Ta (Im-3m); GGA-PBE; average DOS within approximately ±0.2 eV of the Fermi level 1.342 states/eV per atom; ⟨v$_F$⟩ 5.908 10⁵ m/s
LuGa$_3$ (Pm$\bar{3}$m), +4.5% [111] uniaxial strain; BLYP; average DOS within approximately ±0.2 eV of the Fermi level 0.399 states/eV per atom; ⟨v$_F$⟩ 7.366 10⁵ m/s; E$_{strain}$ 7.012 meV per atom; tension-positive uniaxial stress 2.129 GPa
Nb$_2$O$_3$Se (P3m1), +3% equibiaxial strain in (0001), other strain components zero; r²SCAN; average DOS within approximately ±0.2 eV of the Fermi level 0.976 states/eV per atom
Cu$_2$MnSn (Ama2); GGA-PBEsol (remark: not the ground state); average DOS within approximately ±0.2 eV of the Fermi level 0.688 states/eV per atom; spin polarisation near the Fermi level -28.26 %; highest spin magnetic moment among all atomic sites 2.618 Bohr magnetons [observed: Cu2MnSn (Heusler, Fm-3m): ordered moment = 4.1 μB (for Mn)]